Simulation summary

1. low-density amorphous InGaZnO4 (5.24 g/cm³), O atom (bonded to 2 In, 1 Ga and 1 Zn; 3.96 Å from the defect) at interstitial H (charge -1; as a hydroxyl; nearest metals Zn at 2.5 Å, In at 2.7 Å, In at 2.7 Å, Zn at 3.1 Å and In at 3.3 Å): r2SCAN (remark: not checked against measurements; a learned potential made the glass; it may ionize in a larger cell; metals trap two of the electrons, and in HSE06 such forms are almost never as stable as charge +1; includes a lasting rearrangement of the glass; without the cell's charged background, about 0.2 eV higher per unit of positive charge; with the core hole its sign may differ) O 1s XPS binding energy shift (initial-state approximation) referenced to the mean of all O sites in the defect-free film -0.07 eV, initial-state O 1s core-level shift (CLS) from the same atom's binding energy in the pristine structure 0.26 eV